Computed values

crystal & symmetry & system & functional & remark & ΔE$_{sub}$ [eV] \\
\hline
GaBPAs & R3m & Si substituting for Ga, under -1.2% of biaxial strain in the (0001) plane (on the ordered crystal's own axes), 1 in 7 & PBEsol & doubtful & 0.66 \\